{"compound": "O-modified Cu(111) (9.1 O nm⁻² added to the bare surface)", "system": "recoil ejection of O from the surface, single recoil event of 7.426 eV, O knocked outward at 0° to the surface normal, starting 1.45 Å below the highest atom, 4 O-Cu bonds to the substrate, 0.66 nm² supercell at 0 K", "method": "r2SCAN molecular dynamics", "change in potential energy ΔU at t = 57.93 fs [eV]": 5.64, "change in potential energy ΔU at t = 70.76 fs [eV]": 5.82, "change in potential energy ΔU at t = 86.72 fs [eV]": 5.95}
{"compound": "clean amorphous InGaZnO4 after addition of HF at 7.7 nm⁻²", "system": "recoil ejection of InF from the surface, 8.361 eV recoil of InF as a whole along the outward surface normal, with 3 In-O and 2 In-F bonds to the surface and In 1.80 Å below the highest atom, 1.16 nm² cell, 0 K, single trajectory", "method": "r2SCAN molecular dynamics", "remark": "may be off, as the trajectory didn't conserve energy well; a learned potential made the glass", "change in potential energy ΔU at t = 14.8 fs [eV]": 0.90, "change in potential energy ΔU at t = 32.8 fs [eV]": 2.62, "change in potential energy ΔU at t = 53.8 fs [eV]": 4.11, "change in potential energy ΔU at t = 83.8 fs [eV]": 5.12, "change in potential energy ΔU at t = 122.8 fs [eV]": 6.04, "change in potential energy ΔU at t = 181.3 fs [eV]": 6.20}